DFT results

## Zr2PbC MAX phase
r²SCAN results
magnetic moment per atom: 0.0 μ_B/atom

## Ga2AlP3 in Cmc2_1
r²SCAN results
magnetic moment per atom: 0.0 μ_B/atom

## ZnBe3Te4 in P3m1
r2SCAN+rVV10 results
magnetic moment per atom: 0.0 μ_B/atom

## Sr2PtH6 in Cmce
r²SCAN results
magnetic moment per atom: 0.0 μ_B/atom

## ZrTe in P4/nmm
GGA-PBE results
magnetic moment per atom: 0.0 μ_B/atom

## Sr2AlSbO6 in Fm-3m
r2SCAN+rVV10 results
magnetic moment per atom: 0.0 μ_B/atom

## CrB-type ThRh
r²SCAN results
magnetic moment per atom: 0.0 μ_B/atom

## Pd2In2O7 in Fd-3m
r2SCAN+rVV10 results
magnetic moment per atom: 0.0 μ_B/atom

## BiInP2S6 in P2_1
HSE06+D3 results
magnetic moment per atom: 0.0 μ_B/atom

## Hf9Pb4C6 in R-3m
r2SCAN+rVV10 results
magnetic moment per atom: 0.0 μ_B/atom

## PdAsTe in P2_13
r²SCAN results
magnetic moment per atom: 0.0 μ_B/atom

## CuZn4 in P-3m1
r²SCAN results
magnetic moment per atom: 0.0 μ_B/atom

## CsTh2N3 in P-3m1
r2SCAN+rVV10 results
magnetic moment per atom: 0.0 μ_B/atom

## BaSrPt4 in F-43m
GGA-PBE results
magnetic moment per atom: 0.0 μ_B/atom

## Li2CdSiO4 in Pmn2_1
LDA results
magnetic moment per atom: 0.0 μ_B/atom

## V2Mo5S13 in R3
r²SCAN results
magnetic moment per atom: 0.0 μ_B/atom

## NaLiSe in P6_3/mmc
GGA-PBE results
magnetic moment per atom: 0.0 μ_B/atom

## Be3BN3 in P63
r2SCAN+rVV10 results
magnetic moment per atom: 0.0 μ_B/atom

## Te4O9 in R-3
r2SCAN+D4 results
magnetic moment per atom: 0.0 μ_B/atom

## BaAl2 in Fd-3m
r²SCAN results
magnetic moment per atom: 0.0 μ_B/atom

## TmZrSb in I4/mmm
r²SCAN results
remark: 4f moments left out; the magnetic order is undecided
magnetic moment per atom: 0.1 μ_B/atom

## CeTaC2 in Pnma
GGA-PBEsol results
magnetic moment per atom: 0.0 μ_B/atom

## Pr2SnO2S3 in Pnma
HSE06 results
remark: 4f moments left out
magnetic moment per atom: 0.0 μ_B/atom

## Co2Ni3RuP3 in Amm2
r²SCAN results
remark: the magnetic order is undecided
magnetic moment per atom: 0.0 μ_B/atom

## Pd3Tl in Pm-3m
r²SCAN results
magnetic moment per atom: 0.0 μ_B/atom

## Th3RhIr2Sn3 in P-62m
r²SCAN results
magnetic moment per atom: 0.0 μ_B/atom

## TiGeO3 in R-3
rev-vdW-DF2 results
magnetic moment per atom: 0.0 μ_B/atom

## Hf3GeN in Cmcm
r²SCAN results
magnetic moment per atom: 0.0 μ_B/atom

## DyRe2SiC in Cmcm
r²SCAN results
remark: 4f moments left out
magnetic moment per atom: 0.0 μ_B/atom

## Na2MgSb4O12 in R-3
r²SCAN results
magnetic moment per atom: 0.0 μ_B/atom

## CsCaAl6Si2 in P4/mmm
GGA-PBE results
magnetic moment per atom: 0.0 μ_B/atom

## YThBi4 in P4mm
r2SCAN+rVV10 results
magnetic moment per atom: 0.0 μ_B/atom